Computed values

| compound | space group | case | functional | remark | result |
|---|---|---|---|---|---|
| 4H-silicon carbide | - | (O_C–Sc_Si) defect complex, 4H polytype, charge +1, on the C site with 4 Si at 1.88 to 1.90 Å and the Si site with 4 C at 1.88 to 1.89 Å, atom: Sc with 4 C at 2.09 to 2.93 Å and 1 O at 2.12 Å, part of the defect | PBEsol ΔSCF on r²SCAN geometries | such values missed their lab check, which had only other elements | Sc 2p core-level binding energy shift relative to substitutional Sc on the Si site in charge state -1 1.50 eV |
| PSG with a 1:8 P:Si atomic ratio (modeled as Si₃₂P₄O₇₄) | - | reaction P=O + H2 → P(H)-OH of one molecule with one P=O bond, at a 1.45 Å bond chosen as representative, where the P under attack has four O neighbors at 1.45, 1.57, 1.58 and 1.58 Å and the O of the double bond is bonded to 1 P | r²SCAN on r²SCAN+rVV10 geometries | the same calculation in r2SCAN+rVV10 missed its lab check on reaction energies; the glass is a bond-switching model | energy of the product minus that of the free molecule plus the empty glass 0.64 eV |
| In-Ga-O in the amorphous phase (In:Ga at. ratio 2:1) | - | random O atom, defect-free | LAK with a full core hole on r²SCAN geometries | such values missed their lab check; a learned potential made the glass | mean O K-edge absorption onset over the 7 sites bonded to 3 In (cross-section threshold 0.25 Mb, 1 eV broadening, calibrated to the measured ZnO peak) 531.15 eV; average O K-edge XAS onset for the 18 atoms with 3 In and 1 Ga nearest neighbors (σ_abs = 0.25 Mb, 1 eV broadening, calibrated against the measured peak of ZnO) 531.95 eV; mean O K-edge absorption onset over the 12 sites bonded to 4 In (cross-section threshold 0.25 Mb, 1 eV broadening, calibrated to the measured ZnO peak) 531.61 eV; average O K-edge XAS onset for the 6 atoms with 1 In and 2 Ga nearest neighbors (σ_abs = 0.25 Mb, 1 eV broadening, calibrated against the measured peak of ZnO) 532.43 eV; O K-edge XAS centroid (528–548 eV, 1 eV broadening, calibrated to the measured ZnO peak, averaged over 64 sites) 538.41 eV; center of gravity of the O K-edge absorption spectrum between 528 and 548 eV (broadened by 1 eV, calibrated against the measured peak of ZnO, lowest of 64 sites) 537.81 eV |
| the aqueous cleavage of the Sc-O bond of Sc(OH)2(H2O)-OSi(OH)3 (a cluster model of a silicate of Sc) by HF with H3O⁺ | - | 3 further explicit waters, etchant at 1 mol/L, its parts already together, a path on which the metal first binds the new group | PBE0-D3(BJ)/SMD//B3LYP-D4 | this method missed its lab check; includes the metal's uptake of water; the metal may hold too few waters; forms with a further bridge, which can be much lower, were left out | relative Gibbs energy of the pre-reactive complex (25 °C, separated reactants as zero) -113.3 kJ mol⁻¹; free energy of the Sc–F bond-forming transition state TS1 relative to the isolated reactants at 25 °C -80.2 kJ mol⁻¹; Gibbs free energy of the first intermediate (bond intact, new non-water ligand on the metal) relative to the separated reactants at 25 °C -137.3 kJ mol⁻¹; free energy at 25 °C of the second activated complex (2 hydrogen transfers) relative to the sum of the individual reactant free energies -102.3 kJ mol⁻¹; ΔG(IM2) relative to isolated reactants (bond unbroken, new metal-bound group other than H₂O, T = 25 °C) -111.8 kJ mol⁻¹; Gibbs energy ΔG of the Sc–O bond-breaking transition state TS3 at 25 °C referenced to infinitely separated reactants -82.9 kJ mol⁻¹ |
| gas-phase protolysis WH2Cp2 + CH3CH2OH → WH2(CH3CH2O)Cp + CpH | - | - | PBE0-D3(BJ)//ωB97X-D3(BJ) | the same calculation in ωB97M-V missed its lab check on activation energies; part of the path wasn't followed, so the barrier may be higher | enthalpy of activation at 298 K (singlet pathway, from separated reactants) 135.0 kJ mol⁻¹ |
| amorphous In-Ga oxide (In:Ga = 1:2) | - | O atom (neighbours Ga at 1.84 Å (which has 4 O), Ga at 1.91 Å (5 O), Ga at 1.93 Å (3 O); 2.57 Å from the defect) at an O vacancy with one H 2.4 Å away (charge 0; as H on metal; the missing O was bonded to 2 In and 1 Ga; the metals nearest to the vacant site are Ga at 1.7 Å, In at 2.0 Å, In at 2.6 Å, In at 3.1 Å and Ga at 3.5 Å) | HSE06 on r²SCAN geometries | a learned potential made the glass; this form is never the stable one in HSE06 | s-orbital spin population in the atom's PAW sphere 0.007 electrons; p-orbital spin population in the atom's PAW sphere 0.045 electrons |
| single W adatom on W(110) with 25% of the surface-layer atoms replaced by Ir | - | - | PBEsol | the same calculation in r2SCAN+rVV10 missed its lab check on metal adatoms; the added element's arrangement is assumed | adsorption energy relative to the free atom (negative = bound) -7.867 eV |
| TaSi2 | P6222 | C40 structure, in shear on (0001) along [01-10], other stresses relaxed | r²SCAN | - | separation of the neighboring silicon atoms pulled apart most when sheared to 17.5% strain 2.703 Å; separation of the neighboring silicon atoms pulled apart most when sheared to 18.8% strain 2.731 Å; separation of the neighboring silicon atoms pulled apart most when sheared to 19.2% strain 2.751 Å; separation of the neighboring silicon atoms pulled apart most when sheared to 20.1% strain 2.783 Å; separation of the neighboring silicon atoms pulled apart most when sheared to 21% strain 2.825 Å |
| pentatitanium trisilicide | P6₃/mcm | Mn₅Si₃-type crystal, [0001] tensile test, cell otherwise free to relax | r²SCAN | run without spin, though a magnetic state lies lower at the highest stress | lowest normal-mode frequency of a small supercell at tensile strain ε = 5% (centre-of-mass translations omitted, negative for an unstable mode) 2.43 THz; lowest normal-mode frequency of a small supercell at tensile strain ε = 7.5% (centre-of-mass translations omitted, negative for an unstable mode) 1.93 THz |
| intergranular diffusion of Nb along the Σ5 (310)[001] symmetrical tilt boundary in fcc Rh | - | - | r²SCAN | this method missed its lab check | energy difference between substitutional Nb and the most stable state of Nb there 0.00 eV; ΔE(Nb_Rh–V_Rh) vs. the lowest-energy Nb configuration there 1.32 eV; relative stability of the Nb interstitial/interstitialcy (energy above the lowest-energy Nb state there) 0.99 eV |
| Ga-Zn-O in the amorphous phase (Ga:Zn at. ratio 2:1) | - | Ga atom (neighbours O at 1.83, 1.85 and 1.94 Å; nearest metal Zn at 2.84 Å; 1.85 Å from the defect) with the most spin in its sphere at an O vacancy (charge +1; the missing O was bonded to 2 Ga and 1 Zn; nearest metals Ga at 1.9 Å, Zn at 2.5 Å, Zn at 2.9 Å, Ga at 3.2 Å and Ga at 3.5 Å) | HSE06 on r²SCAN geometries | a learned potential made the glass; this form is never the stable one in HSE06 | s-orbital spin population in the atom's PAW sphere 0.147 electrons; p-orbital spin population in the atom's PAW sphere 0.108 electrons; d-projected spin population within the atomic PAW sphere 0.008 electrons |
| interstitial H near the Al₂O₃–GaAs(001) interface (As-terminated GaAs) | - | 4.4 Å into the amorphous Al2O3 from interface 1, the upper As-terminated (001) face of GaAs against Al2O3, bonded to 1 O at charge +1, bonded to 1 Al at charge -1, Fermi level at the VBM of GaAs, against H2 molecules | r²SCAN | one site in one model; not checked against measurements | E^f (q = +1) 0.56 eV |
| gaseous NEt3 | - | name: triethylamine | binary-encounter-Bethe (BEB) theory on G0W0 levels//ωB97X-D3(BJ) | not checked against measurements | ⟨σ_ion v⟩ for Maxwellian electrons at kT_e = 2 eV 4.9e-16 m³/s; ⟨σ_ion v⟩ for Maxwellian electrons at kT_e = 3 eV 3.8e-15 m³/s; ⟨σ_ion v⟩ for Maxwellian electrons at kT_e = 5 eV 2.5e-14 m³/s; ⟨σ_ion v⟩ for Maxwellian electrons at kT_e = 10 eV 1.4e-13 m³/s |
| tungsten on the hafnium site near the a-HfO₂/1L-WSe₂ interface | - | 3.4 Å from interface 1 in a-HfO₂, coordinated by 6 O | r²SCAN+rVV10 | one site in one model; one charge is only metastable; the glass itself may hold the carrier; the same calculation in HSE06 missed its lab check | ε(0/-1) − E_VBM (monolayer WSe₂) 1.74 eV |
| reaction Ti(CH3)2Cp2* → Ti(cyclo[CCHCHCHCH])(CH3)2(Cp)* + H* on Si-terminated C54-TiSi2(111) precovered with 13.2 H per nm² | - | supercell area of 1.82 nm² | harmonic transition-state theory on optB88-vdW//rev-vdW-DF2 | the same calculation in rev-vdW-DF2 missed its lab check on clean surfaces' barriers; the layer has a lower arrangement that the search missed; the surface itself rearranges; counts from the reactant's rearranged layer; the top may be too high, as its layer is in a higher form than the reactant's; the search may have missed a lower arrangement of the layer; may include a further rebuilding of the surface; may be too fast, as any rise to the separated fragments isn't counted | log10(reaction probability per collision from the gas) at 300 °C, site blocking by the layer ignored -12.1 |
| monoclinic hafnium oxide | - | Ir_Hf, charge -2, spin 1/2, about C1 symmetry, nucleus: O with 1 Ir at 1.99 Å and 3 Hf at 2.11 to 2.25 Å, 1.99 Å from the atom with the most spin | PBEsol on HSE06 geometries | this charge is never the stable one | ¹⁷O isotropic hyperfine coupling constant -4.91 MHz; electron–nuclear dipolar coupling constant T for ¹⁷O (A∥ = A_iso + 2T) -10.7 MHz; nuclear quadrupole coupling constant of ¹⁷O -2.56 MHz; spin-up minus spin-down electron count in the atom's Voronoi cell 0.075 electrons |
| gaseous TiCl4(py) | - | name: tetrachloro(pyridine)titanium | binary-encounter-Bethe (BEB) theory on G0W0 levels//ωB97X-D3(BJ) | not checked against measurements | total electron ionization (EI) cross-section maximum 30.5 Å²; electron energy at the ionization cross section maximum 72 eV |
| non-crystalline Hf₂Si₂O₅N₂ | - | reaction Hf-O + H2 → Hf-H + H-O of one molecule with one Hf-O bond, at one 2.11 Å bond picked as typical, with the attacked Hf bonded to 4 O and 2 N, and the leaving O to 1 Si and 2 Hf at angles of 97° and 100° to the bond, in the product | r²SCAN+rVV10 | a learned potential made the glass; other bonds change too; the search may have missed a lower form | internuclear distance r between the attacked hafnium and the leaving oxygen 3.32 Å; Hf···H separation of the attacked centre and the guest molecule's attacking atom 1.90 Å; distance of the transferred hydrogen from the incoming molecule's attacking hydrogen 1.82 Å; O···H distance (leaving atom to transferred atom) 0.99 Å |
| zircon-type ZrSiO₄ | - | Ni_Si | DD-RSH-CAM | this method missed its lab check on levels | no-phonon line energy for hole trapping by the defect in charge state -2 4.11 eV; relaxation energy for hole capture in charge state -2 1.22 eV; mean energy of the phonons coupled to hole capture by a centre of charge -2 88 meV; lower bound on the Huang–Rhys factor S for hole capture in charge state -2 13.9; classical barrier ΔEb for non-radiative hole capture in the -2 charge state 1.72 eV; luminescence band maximum for radiative capture of a hole by the defect with charge -2 2.90 eV |
| Si3H8 adsorbed on Si-terminated IrSi(011) (axes b < a < c) precovered with 4.4 PF3 per nm² | - | supercell area of 1.57 nm² | optB88-vdW//rev-vdW-DF2 | the same calculation in rev-vdW-DF2 missed its lab check on clean surfaces | adsorption energy ΔE_ads (exothermic negative) -0.58 eV |
| θ-alumina | - | F_O, 3-coordinate O site, mean O–Al bond length 1.79 Å, spin-only moments 0 μB (charge +1) and 1 μB (charge 0), charge +1 in a higher-lying local minimum | r²SCAN | one charge is never the lowest (negative U); from an extrapolated curve; such values missed their lab check | Franck–Condon energy EFC in final charge state 0, from the ground-state geometry of initial charge state +1 2.23 eV; Huang–Rhys factor in charge state 0, starting from the geometry of charge state +1 38 |
| AlI adsorbed on the O-precovered (8.9 nm⁻²), Al/Rh-terminated RhAl(110) surface | - | supercell area of 1.01 nm² | rev-vdW-DF2 | the surface itself rearranges; may include a further rebuilding of the surface | nearest-neighbor distance from adsorbate Al to surface Al 2.77 Å; shortest Al-Rh distance (adsorbate Al, surface Rh) 3.03 Å; d_Al–I of the adsorbed species 2.48 Å |
| RP-phase Sr₅Sn₄O₁₃ | - | no external stress | r²SCAN+rVV10 | not checked against measurements | E − E(4 perovskite SrSnO₃ + 1 rock-salt SrO) -105.9 meV per formula unit |
| initially bare Si(100), with buckled dimers (p(2×2)), after adsorbing 6.8 I per nm² | - | 1.18 nm² cell | r²SCAN+rVV10 | this method missed its lab check on level shifts | energy of the highest occupied electronic state in the slab's upper half, with the vacuum level at zero -5.51 eV; lowest unoccupied eigenvalue of the upper half of the slab, aligned to the vacuum level -4.34 eV |